Computed values

reaction Si2H6* → SiH3SiH2* + H* on Si-terminated C54-TiSi2(111) precovered with 3.9 (Cp) per nm², cell cross-section 1.82 nm^2 by RPBE//rev-vdW-DF2 (remark: the layer has a lower arrangement that the search missed; the saddle has no imaginary mode on a rigid slab; getting through the layer probably has a higher barrier; it binds differently on the clean surface; the clean surface's cell may differ in width) => ΔETS relative to the clean surface (gas-phase reference for both) 1.36 eV
reaction HCl* → Cl* + H* on Si-terminated MnP-type RhSi(011) (axes b < a < c) precovered with 8.8 Cl per nm², cell cross-section 1.58 nm^2 by rev-vdW-DF2 (remark: this method missed its lab check on clean surfaces' barriers; the saddle has no imaginary mode on a rigid slab; it binds differently on the clean surface) => ΔETS relative to the clean surface (gas-phase reference for both) 0.48 eV
the reaction Si2H6* → 2 SiH3* on Si-terminated NbSi2(10-12) precovered with 13.7 Si per nm², 1.53 nm² cell by RPBE//rev-vdW-DF2 (remark: the layer has a lower arrangement that the search missed; it binds differently on the clean surface; the clean surface's value is doubtful) => ΔETS relative to the clean surface (gas-phase reference for both) 1.25 eV
reaction Mo((CH3)3CN)2(N(CH3)2)2* → Mo((CH3)3CN)2(CH3NCH2)(N(CH3)2)* + H* on Mo(321) precovered with 3.0 N(CH3)2 per nm², cell cross-section 1.67 nm^2 by rev-vdW-DF2 (remark: this method missed its lab check on clean surfaces' barriers; it binds differently on the clean surface; the clean surface's value is doubtful; further bonds break past the saddle) => ΔETS relative to the clean surface (gas-phase reference for both) 4.60 eV